Calculated properties

compound & method & Gibbs free energy of grain boundary segregation [eV] & ΔE$_{seg}$ (deepest site) [eV] & solute misfit volume [Å^3] \\
\hline
potassium in copper at 600 K & r²SCAN & -1.81 & -1.99 & 16.7 \\